[PET-MAD-S 1.6 (machine-learned potential)] BaZnOPo (P6₃mc, hexagonal): elastic tensor component C44 = 22.90 GPa, polycrystalline Poisson's ratio ν (Hill average) = 0.279, aggregate compressional wave velocity V_P = 3.461 km/s, transverse acoustic velocity v_T in polycrystalline form = 1.915 km/s, Debye temperature derived from elastic moduli = 212.8 K
[GGA-PBEsol] Pt₄AgTiCu₄ (Pmmm, orthorhombic), -4.5% biaxial strain in the (100) plane, other dimensions held: lowest q = 0 optical phonon frequency ν_opt (minus sign if imaginary) = 52.37 1/cm
[r²SCAN] TiNiIrAl (F-43m), at 8 GPa: lowest q = 0 optical phonon frequency ν_opt (minus sign if imaginary) = 141.9 1/cm
[r²SCAN] Pb2SiGe3 (Cm) (remark: without LO-TO splitting): maximum zone-center phonon frequency (no LO-TO splitting) = 364 1/cm
[PET-OMat-S (machine-learned potential)] aluminum telluride (Cc, monoclinic), at 0.5 GPa: cell volume per atom = 32.4 Å^3/atom
[r²SCAN] Al3GaSb2Bi2 (Fmm2), -3% uniaxial strain along [010], other dimensions held: lowest q = 0 optical phonon frequency ν_opt (minus sign if imaginary) = 51.10 1/cm
[TPSS] Zr₂RuVN₄ (P3m1, trigonal): enthalpy of formation = -0.80 eV atom⁻¹
[BLYP] RbSr2TaO5 (Immm) (remark: doubtful: it includes the strain energy of another functional's geometry): enthalpy of formation = -2.89 eV atom⁻¹